Q: What does r2SCAN give for a Ga atom (bonded to 5 O; 3.87 Å from the defect) at an O vacancy holding two H (charge +2; as one H on metal and a hydroxyl; the missing O was bonded to 3 Ga; nearest metals Ga at 1.8 Å, Ga at 2.0 Å, Ga at 2.2 Å, Ga at 3.1 Å and Zn at 3.6 Å) in amorphous gallium zinc oxide with an atomic Ga:Zn ratio of 5:1 (remark: not checked against measurements; a learned potential made the glass; without the cell's charged background, about 0.2 eV higher per unit of positive charge; with the core hole its sign may differ)?
A: The Ga 1s binding energy shift without final-state effects, relative to the Ga average in the defect-free film is 0.09 eV and the initial-state contribution to the Ga 1s binding energy shift, referenced to the same atom with no defect present is -0.07 eV.

Q: What does r2SCAN give for a Ga atom (bonded to 5 O; to 4 O without the defect; 3.50 Å from the defect) at interstitial H (charge -1; as H on metal; nearest metals Ga at 1.5 Å, In at 2.2 Å, Ga at 2.7 Å, Ga at 3.1 Å and Ga at 3.2 Å) in amorphous In-Ga oxide (In:Ga = 1:5) (remark: not checked against measurements; a learned potential made the glass; usually not the lowest form at this charge; without the cell's charged background, about 0.2 eV higher per unit of positive charge; with the core hole its sign may differ)?
A: The Ga 1s binding energy shift without final-state effects, relative to the Ga average in the defect-free film is -0.33 eV and the initial-state contribution to the Ga 1s binding energy shift, referenced to the same atom with no defect present is -0.10 eV.

Task: estimate the r2SCAN result for a Ga atom (bonded to 4 O and 1 H; to 4 O without the defect; 2.01 Å from the defect) at an O vacancy holding one H (charge -1; as H on metal; the missing O was bonded to 3 Ga; nearest metals Ga at 1.5 Å, Ga at 1.7 Å, Ga at 2.0 Å, Ga at 3.1 Å and Ga at 3.3 Å) in amorphous Ga2O3 (remark: not checked against measurements; a learned potential made the glass; metals trap two of the electrons; without the cell's charged background, about 0.2 eV higher per unit of positive charge; with the core hole its sign may differ).
Answer: Ga 1s binding energy shift without final-state effects, relative to the Ga average in the defect-free film -0.14 eV and initial-state contribution to the Ga 1s binding energy shift, referenced to the same atom with no defect present -0.09 eV

Q: What does r2SCAN give for a Ga atom (bonded to 4 O; to 5 O without the defect; 3.86 Å from the defect) at interstitial H (charge -1; as a hydroxyl; nearest metals Zn at 2.4 Å, In at 2.5 Å, In at 2.5 Å, Ga at 2.7 Å and Ga at 2.7 Å) in In-Ga-Zn oxide (amorphous, 2:3:1 metal atomic ratio) (remark: not checked against measurements; a learned potential made the glass; metals trap two of the electrons, and in HSE06 such forms are almost never as stable as charge +1; without the cell's charged background, about 0.2 eV higher per unit of positive charge; with the core hole its sign may differ)?
A: The Ga 1s binding energy shift without final-state effects, relative to the Ga average in the defect-free film is 0.33 eV and the initial-state contribution to the Ga 1s binding energy shift, referenced to the same atom with no defect present is -0.01 eV.

Q: What does r2SCAN give for a Ga atom (bonded to 4 O; 3.81 Å from the defect) at an O vacancy holding one H (charge -1; as H on metal; the missing O was bonded to 2 Ga and 1 Zn; nearest metals Ga at 1.2 Å, Ga at 1.8 Å, Zn at 2.1 Å, Ga at 3.4 Å and Ga at 3.7 Å) in amorphous gallium zinc oxide with an atomic Ga:Zn ratio of 1:1 (remark: not checked against measurements; a learned potential made the glass; metals trap two of the electrons; without the cell's charged background, about 0.2 eV higher per unit of positive charge; with the core hole its sign may differ)?
A: The Ga 1s binding energy shift without final-state effects, relative to the Ga average in the defect-free film is 0.05 eV and the initial-state contribution to the Ga 1s binding energy shift, referenced to the same atom with no defect present is 0.00 eV.

Q: What does r2SCAN give for a Ga atom (bonded to 5 O; to 4 O without the defect; 2.55 Å from the defect) at interstitial H (charge +1; as a hydroxyl; nearest metals Zn at 2.4 Å, Zn at 2.5 Å, Ga at 2.6 Å, Zn at 2.7 Å and Ga at 3.0 Å) in amorphous gallium zinc oxide with an atomic Ga:Zn ratio of 2:1 (remark: not checked against measurements; a learned potential made the glass; includes a lasting rearrangement of the glass; without the cell's charged background, about 0.2 eV higher per unit of positive charge; with the core hole its sign may differ)?
A: The Ga 1s binding energy shift without final-state effects, relative to the Ga average in the defect-free film is 0.09 eV and the initial-state contribution to the Ga 1s binding energy shift, referenced to the same atom with no defect present is 0.18 eV.

Q: What does r2SCAN give for a Ga atom (bonded to 4 O; 3.83 Å from the defect) at an O vacancy holding one H (charge -1; as H on metal; the missing O was bonded to 1 Ga and 2 Zn; nearest metals Zn at 1.2 Å, Zn at 1.8 Å, Ga at 1.9 Å, Zn at 3.3 Å and Ga at 3.8 Å) in low-density a-InGaZnO4 model with ρ = 5.53 g·cm⁻³ (remark: not checked against measurements; a learned potential made the glass; it may ionize in a larger cell; metals trap two of the electrons, and in HSE06 such forms are almost never as stable as charge +1; without the cell's charged background, about 0.2 eV higher per unit of positive charge; with the core hole its sign may differ)?
A: The Ga 1s binding energy shift without final-state effects, relative to the Ga average in the defect-free film is -0.08 eV and the initial-state contribution to the Ga 1s binding energy shift, referenced to the same atom with no defect present is -0.03 eV.